Calculated properties

amorphous Ga-Zn oxide (Ga:Zn = 1:1), Zn atom (bonded to 4 O; 3.26 Å from the defect) at an O vacancy (charge 0; the missing O was bonded to 2 Ga and 1 Zn; nearest metals Ga at 1.5 Å, Ga at 1.6 Å, Zn at 2.3 Å, Zn at 3.3 Å and Ga at 3.6 Å) by LAK on r²SCAN geometries (remark: such values missed their lab check; a learned potential made the glass) → quadrupole coupling C_Q of ⁶⁷Zn 18.3 MHz
gas-phase dissociative electron attachment e⁻ + Ti(SiMe3)(OMe)3 → Ti(OMe)3⁻ + SiMe3 by B2GP-PLYP-D3(BJ)//ωB97X-D3(BJ) (remark: not checked against measurements) → thermochemical threshold energy at 0 K 2.21 eV
unfunctionalized GaN(10-10), ordered monolayer of the carboxylic acid C12H25NO2 (R-COOH → RCOO* + H*, R = 11-aminoundecyl, H* on a surface anion), surface density 4.06 molecules per nm², 2 in each cell by r²SCAN+rVV10 on rev-vdW-DF2 geometries (remark: this kind of calculation missed its lab check; such changes were mostly too negative) → change in work function on coating (the step in the vacuum level, with no band bending) -0.82 eV
bare Si(100)-p(2×2), buckled-dimer reconstruction, reaction MoO2Cl* → MoO2* + Cl* (further dissociation; following MoO2Cl2 → MoO2Cl* + Cl*; the grafted Mo is bonded to one Si of the surface), periodic surface cell, 1.18 nm² by RPBE//r²SCAN+rVV10 (remark: not checked against measurements; its electronic state is in doubt) → reaction energy (to the product, at the best site found) 0.37 eV
the aqueous equilibrium [Zr(OH)2(H2O)6]²⁺ + C2H6O2 ⇌ [Zr(C2H5O2)(OH)(H2O)5]²⁺ + 2 H2O, ligand, in any protonation state: ethylene glycol by LC-ωPBE-D3(BJ)/SMD//B3LYP-D4 with no outer waters (remark: not checked against measurements, and ωB97M-V/SMD's mean absolute error on binding constants is 9.3 log units) → log10 of the equilibrium constant at 25 °C 2.3
wet-etch step in which HBr in water breaks the Ti-O bond of the TiO2 cluster model Ti(OH)3-OTi(OH)3, 3 extra explicit H2O, [preassociated etchant] = 1 M, via initial coordination of the entering group to the metal by LC-ωPBE-D3(BJ)/SMD//B3LYP-D4 (remark: this method missed its lab check; the change with temperature is unreliable; rough, as its top isn't a saddle; the metal has fewer neighbors than in many solids, so may react far more easily than its film; the metal may hold too few waters; ωB97M-V's barriers on metals are below measured ones; forms with a further bridge, which can be much lower, were left out) → log10 of the Eyring rate per bond in s⁻¹ (80 °C, 1 mol/L of preassociated etchant) 6.2
α-Ga2O3 (R-3c) with Ti on 1.56% of the Ga sites (6.5×10²⁰ cm⁻³), periodic array of neutral dopants, at the undoped r2SCAN lattice, site symmetry 1, no spin-orbit coupling by LAK on r²SCAN geometries (remark: not checked against measurements; another form is close in energy, and other methods may prefer it) → mean energy of the second-lowest minority-spin Ti d level in the conduction band (above the valence band edge) 6.56 eV, bottom of the second-lowest minority-spin Ti d level in the conduction band (above the valence band edge) 6.55 eV, top of the second-lowest minority-spin Ti d level in the conduction band (above the valence band edge) 6.57 eV, filling of the second-lowest minority-spin Ti d level in the conduction band 0.0 %, share on Ti of the second-lowest minority-spin Ti d level in the conduction band 70 %
a 4-atom Fe cluster on TiN(111), with a full layer of NH in the places of the next N, lowest heaped or upright form by r²SCAN+rVV10 (remark: its magnetic state differs between methods; an idealized termination) → shortest Fe-Fe distance within the cluster 2.39 Å, shortest distance to a surface N atom 1.97 Å, net Bader charge on the cluster 1.93 e, net Hirshfeld spin moment on the cluster 12.2 μB, adhesion energy against the free cluster frozen in this shape (positive if bound) 4.95 eV
aluminium phosphide in F-43m, Zn_i at the P-terminated core of the 30° Shockley partial, Burgers vector 1/6⟨112⟩, line along ⟨110⟩, glide plane (111), core structure: glide set, with its core atoms paired along the line, one defect per 15.5 Å of line by DFT-r2SCAN → distance from Zn to its nearest atom (in the bulk, charge +2) 2.39 Å, Löwdin charge of Zn (in the bulk, charge +2) 1.43 e
α-quartz SiO2 in P3221, Sn on Si's site next to a vacancy of Si, net spin 1 μB at charge -1 and 0 μB at charge -2, in a metastable form at charge -2 by HISS (remark: the same atoms are lower as another defect; it has rearranged away from the named sites; such values missed their lab check) → relaxation energy (charge -1, from the geometry of charge -2) 1.79 eV, relaxation energy (charge -2, from the geometry of charge -1) 1.78 eV
HCHO* → CH2* + O* on ethylbenzene-precovered Mo(110) (1.7 molecules/nm²), 1.75 nm² cell, PhEt: ethylbenzene by rev-vdW-DF2 (remark: this method missed its lab check on clean surfaces' barriers; the search may have missed a lower arrangement of the layer; the clean surface's cell may differ in width) → energy of the transition state less that on the clean surface, both relative to the gas 0.05 eV
CH2-bridged OSG (SiCOH) with CH2 at 25% of the bridging sites (modeled as Si32C16O48H32), reaction Si-C + HBr → Si-Br + H-C of one molecule with one Si-C bond, one bond selected for low E_product, r = 1.87 Å, θ(Si–C–X) = 103°/114°/116°, nearest neighbors of attacked Si: 2 O and 2 C, of leaving C: 2 H and 2 Si by transition-state theory on r²SCAN+rVV10 (remark: not checked against measurements; the glass is a bond-switching model; other bonds change too; no tunnelling or back reaction) → log10 of the prefactor in s⁻¹ (including the zero-point term, 900 °C) 12.0
reaction Ni(iPr-dad)2(g) + 9 HCHO(g) → Ni(s) + 7 CH3CCH(g) + 4 HCN(g) + 9 H2O(g), iPr-dad: 1,4-diisopropyl-1,4-diazabutadiene by r²SCAN+rVV10//rev-vdW-DF2 (remark: this method missed its lab check, putting depositions too far uphill) → electronic reaction energy 10.13 eV, reaction free energy with each gas at 1 bar (200 °C) 1.41 eV, reaction free energy with each gas at 1 bar (300 °C) -0.28 eV, reaction free energy with each gas at 1 bar (400 °C) -1.97 eV
wurtzite aluminium nitride in P63mc, Hf dopant on an Al site complexed with a Ge dopant on an Al site (HfAl–GeAl), +1 charge state, S = 1/2, symmetry close to C1 by DFT-HSE06 (remark: this charge is never the stable one) → net spin on all the Al atoms 0.14 electrons, net spin on all the Ge atoms 0.23 electrons, net spin on all the Hf atoms 0.19 electrons, net spin on all the N atoms 0.44 electrons
CuAu-type In0.5Ga0.5As, interstitial H complexed with a S dopant on an As site (H(i)–S(As)), alternating In and Ga (001) planes (real alloy largely random), charge state 0 by DFT-r2SCAN (remark: such values missed their lab check; one k-point can split like atoms by about 0.3 eV) → initial-state As 3d binding-energy shift from the perfect crystal (mean over 2 atoms 2.5 Å from the defect's centre) -0.15 eV, initial-state As 3d binding-energy shift from the perfect crystal (one atom 2.8 Å from the defect's centre) -0.13 eV, initial-state As 3d binding-energy shift from the perfect crystal (one atom 4.7 Å from the defect's centre) 0.05 eV, initial-state As 3d binding-energy shift from the perfect crystal (mean over 2 atoms 4.9 Å from the defect's centre) -0.08 eV, initial-state As 3d binding-energy shift from the perfect crystal (one atom 5.0 Å from the defect's centre) -0.11 eV
vapor-phase ligand metathesis of PtHCl(CO)2 with BH3 giving PtH2(CO)2 and BH2Cl by r²SCAN-D4//ωB97X-D3(BJ) (remark: not checked against measurements) → reaction enthalpy at 298 K -58.1 kJ/mol
amorphous form of Ga2O3, O atom (bonded to 3 Ga at 1.84 to 1.93 Å) (the higher in coupling of 2 such), quenched sample no. 7, free of defects by LAK on r²SCAN geometries (remark: such values missed their lab check; a learned potential made the glass) → quadrupole coupling C_Q of ¹⁷O 5.36 MHz
bare (111)-oriented iridium surface, C atom (in C10H9Co2O4; bonded to O and Co, and to Ir of the surface; one of 2 alike) of reacted dicobalt hexacarbonyl tert-butylacetylene (split into C10H9Co2O4 (on Ir), 2 × CO (on Ir) and H (on Ir)), areal coverage of 0.63 per square nanometer by PBEsol ΔSCF on r²SCAN+rVV10 geometries (remark: not checked against measurements; other products may be lower) → core-level C 1s binding-energy shift (relative to C bonded to O and Co in gaseous CCTBA, a mean over 6 such atoms, after adding the adsorbate-free surface's work function) -1.90 eV
isolated F atom on free-standing pristine single-layer 1H-MoS2 by r²SCAN+rVV10 (remark: r2SCAN+rVV10 missed the one such barrier measured; bonds of the sheet break open) → energy relative to the free atom (at the transition state for passing through) 1.75 eV, energy relative to ½ F2 (at the transition state for passing through) 2.59 eV
amorphous phase of In-Ga-Zn-O with 5:1:3 cation stoichiometry, O atom (bonded to 1 Ga and 2 Zn; to 1 In, 1 Ga and 1 Zn without the defect; 2.71 Å from the defect) at interstitial H (charge -1; as a hydroxyl; nearest metals Zn at 2.3 Å, Zn at 2.4 Å, In at 2.5 Å, Zn at 2.7 Å and Ga at 2.8 Å) by LAK on r²SCAN geometries (remark: such values missed their lab check; a learned potential made the glass; the structure isn't a minimum in HSE06; it may ionize in a larger cell; metals trap two of the electrons, and in HSE06 such forms are almost never as stable as charge +1; includes a lasting rearrangement of the glass) → quadrupole coupling C_Q of ¹⁷O 3.68 MHz
CH3C(O)CHC(CH2)O* → CH3CCHC(CH2)O* + O* on the Ni/Si-terminated NiSi(010) surface (lattice parameters b < a < c) by harmonic transition-state theory on RPBE//rev-vdW-DF2 → log10 of the forward rate constant in s⁻¹ (200 °C) -2.1, log10 of the forward rate constant in s⁻¹ (300 °C) 0.5, log10 of the forward rate constant in s⁻¹ (400 °C) 2.4, log10 of the backward rate constant in s⁻¹ (300 °C, per site at unit coverages) -6.2
isolated slab with 6 metal-atom layers built from bulk P21/c HfO2 in the (-111) orientation, with 2 H2O taken up on each face, doped with 1 Ti for Hf per 44 Å² cell, dopants in the outermost cation layer by one-shot HSE06 on r²SCAN+rVV10 orbitals and geometries (remark: not checked against measurements; sensitive to the arrangement of H; the k-mesh can miss a band edge) → ionisation energy (face near the dopants) 7.39 eV, ionisation energy (far face) 7.23 eV, electron affinity (face near the dopants) 2.27 eV, electron affinity (far face) 2.12 eV, calculated band gap (counting any surface states) 5.11 eV
bare W(110), C atom (in C5H5Co; bonded to H, 2 C and Co; one of 5 alike) of the adsorbed product of the step Co(C5H5)(CO)* → Co(C5H5)* + CO* (earlier: CoCp(CO)2 dissociates at its bond to CO), coverage 0.88 per nm² by r²SCAN ΔSCF on r²SCAN+rVV10 geometries (remark: not checked against measurements; the product may have lower forms) → core-level C 1s binding-energy shift (relative to C bonded to H, 2 C and Co in gaseous CoCp(CO)2, after adding the adsorbate-free surface's work function) -1.79 eV, initial-state part of the C 1s shift (relative to C bonded to H, 2 C and Co in gaseous CoCp(CO)2, after adding the adsorbate-free surface's work function) 0.40 eV, final-state (screening) part of the C 1s shift (relative to C bonded to H, 2 C and Co in gaseous CoCp(CO)2, after adding the adsorbate-free surface's work function) -2.19 eV
dissociation of adsorbed Co(CH3N(CH2)CH2CH2N(CH3)CH3)Cl2 into adsorbed CoCl2 and adsorbed CH3N(CH2)CH2CH2N(CH3)CH3 on Co/Si-terminated CoSi2(110) by rev-vdW-DF2 (remark: this method puts whole depositions too far uphill) → reaction energy (each species adsorbed separately) 0.00 eV